Simulation summary

| crystal | symmetry | system | theory | remark | result |
|---|---|---|---|---|---|
| loss of O⁻ from TaOF3 on gas-phase electron attachment to leave neutral TaF3 | - | - | PBE0-D3(BJ)//ωB97X-D3(BJ) | not checked against measurements | thermochemical threshold at 0 K 6.53 eV |
| the third transition state in the aqueous cleavage of the Si-C bond of Si(NH2)3-CH2SiH3 (a cluster model of SiCN) by HF | - | 3 further explicit waters, etchant at 1 mol/L, associative path; at this point: Si-C breaks and H transfer | ωB97M-V/SMD//B3LYP-D4 | - | WBI(Si–C_leaving) 0.15; charge of the central Si in Knizia's intrinsic atomic orbital scheme 1.81 e; IAO atomic charge on the departing C atom -1.21 e |
| interstitial O2 molecule in amorphous In-Ga-Zn oxide (In:Ga:Zn = 2:1:1) | - | charge 0, as a triplet O2 molecule, with O bonded to no metal, and O bonded to Zn at 2.49 Å | r2SCAN | a learned potential made the glass | oxygen–oxygen bond length 1.219 Å; largest harmonic vibrational wavenumber with only the defect atoms free to move 1482 cm-1; Bader charge averaged over those O atoms -0.08 e |
| reaction TiBr4(g) + 5/2 [AlCl3]2(g) + 7/2 H2(g) → TiAl(s) + 4 AlBrCl2(g) + 7 HCl(g) | - | - | RPBE//rev-vdW-DF2 | this method missed its lab check, putting depositions too far uphill | ZPE-uncorrected reaction energy (electronic energies only) 9.11 eV; free energy change of the reaction at 200 °C, 1 bar of each gas 5.86 eV; free energy change of the reaction at 300 °C, 1 bar of each gas 5.21 eV; free energy change of the reaction at 400 °C, 1 bar of each gas 4.57 eV |
| Mo-on-Mo(110) thermal ALD (first pulse: MoH2(C5H4Et)2, second pulse: NH3) | - | doses: 10 Pa for 2 s then 100 Pa for 10 s, with 5 s purges | a mean-field microkinetic model on RPBE//rev-vdW-DF2 (worse than guessing on published processes) | this model missed its lab check; the precursor already loosens a ligand as it lands; the model has no sink for the precursor's carbon, so any that stays limits growth; no growth of Mo, with solid Mo2C favoured; that may be false, as this functional puts deposition too far uphill | net number of Mo atoms deposited per unit area per cycle at 100 °C 0.00 atoms/nm² |
| monoclinic HfO2 | P21/c | W on Hf's site, charge -2, spin 1, about C1 symmetry, nucleus: O with 2 Hf at 2.00 to 2.09 Å and 1 W at 2.03 Å, 2.03 Å from the atom with the most spin | r²SCAN on HSE06 geometries | this charge is never the stable one; in a test radical the isotropic part was over 25% off the all-electron value | isotropic ¹⁷O hyperfine constant A_iso -1.67 MHz; uniaxial hyperfine constant b of the oxygen-17 nucleus (A∥ = a + 2b) 2.12 MHz |
| cobalt metal | No. 194 | substrate-free layer, 0.4 nm thick, parallel to the (0001) plane, 2 monolayers | RPBE on rescaled PBEsol geometries | this method missed its lab check on elements' work functions | electron work function 4.78 eV |
| aqueous cleavage of the Si-O bond of Si(OH)3-OSi(OH)3 (a cluster model of SiO2) by water (helped by NH4⁺) | - | associative attack at 1 molar etchant, with 3 more water molecules included explicitly | r²SCAN-D4/SMD//B3LYP-D4 | this method missed its lab check | ΔG‡(25 °C, largest rise from reactants or any earlier minimum) 72.1 kJ mol⁻¹; log10 of the per-bond transition state theory rate in s⁻¹ at 25 °C in 1 M etchant 0.2 |